DFT results

Ga1 O6 Pb2 Sb1 [P4/mmm] | GGA-PBE | mean electron mass: 0.21 electron masses
TiGe2O6 [C2] | GGA-PBEsol | mean electron mass: 1.32 electron masses
Al2 Ga1 N4 Sc1 [Pm] | GGA-PBE | mean electron mass: 0.32 electron masses
Ge3 O8 Ti1 [C2/m], biaxial ε∥ = -1%, (010) plane | r2SCAN+rVV10 | mean electron mass: 1.41 electron masses
Hf1 O6 Sr2 Ti1 [Amm2], (001) biaxial strain, ε∥ = +3%, ε⊥ = 0 | LDA | mean electron mass: 1.92 electron masses
Nb1 O10 Ta3 [Pmm2], biaxial ε∥ = +1.5%, (001) plane | GGA-PBEsol | mean electron mass: 0.56 electron masses
Cd1 Li2 Si1 Te4 [I-4], +2.25% [100]/[001] shear strain | GGA-PBEsol (remark: doubtful) | mean electron mass: 0.59 electron masses
Mg2 O4 Si1 [P-3m1], under uniaxial strain of +1% in the [0001] direction | LDA | mean electron mass: 0.42 electron masses
WMoO6, sheet, +2% uniaxial strain in its plane, at right angles to a shortest lattice vector, other dimensions held | GGA-PBEsol | mean electron mass: 0.68 electron masses
hexagonal GeSb2Te4 | optB88-vdW | mean electron mass: 0.12 electron masses
N8 Si5 Zr1 [I-4] | GFN1-xTB (tight binding) | mean electron mass: 4.13 electron masses
LuScTa2O8 [Cm], -3% uniaxial strain along [100], other dimensions held | PW91 | mean electron mass: 0.92 electron masses
α-Sr3P2O8 [R-3m], +0.8% biaxial strain in the (0001) plane | mBJ | mean electron mass: 2.16 electron masses
KNbSe3 [R3m] | rSCAN | mean electron mass: 0.45 electron masses
B2 Li1 Na1 O4 [I-4], -3.6% uniaxial deformation along [110], cell otherwise fixed | PBE+D3(BJ) (remark: doubtful: the cell isn't fully relaxed) | mean electron mass: 0.67 electron masses
Ga2 S1 Se1, 2D form, +2% uniaxial strain along the shortest lattice vector, other dimensions fixed | PBE+D3(BJ) | mean electron mass: 0.19 electron masses
S1 Se7 Si4 [C2] | r²SCAN | mean electron mass: 0.51 electron masses
Mn2 S1 Te1 [Pm], under uniaxial strain of +0.75% in the [100] direction | GGA-PBE (remark: doubtful: the gap is so narrow that the bands may be inverted) | mean electron mass: 3.02 electron masses
Ba1 Ca1 O6 Ti2 [Amm2] | mBJ | mean electron mass: 0.92 electron masses
Fe2 Ge1 S2 Se1 [Pc], under uniaxial strain of -1.6% in the [001] direction | GLLB-SC (remark: doubtful) | mean electron mass: 1.02 electron masses
Lu1 O3 Sc1 [R-3c] | GGA-PBEsol | mean electron mass: 0.64 electron masses
Al1 In1 N4 Sc1 Y1 [Cm], +2.4% uniaxial deformation along [001], cell otherwise fixed | r²SCAN | mean electron mass: 0.46 electron masses
S1 Se5 [P1], under uniaxial strain of +2% in the [001] direction | GLLB-SC | mean electron mass: 0.30 electron masses
Mg1 O2 Zn1 [Cm], under uniaxial strain of +1.5% in the [010] direction | r2SCAN+rVV10 | mean electron mass: 0.29 electron masses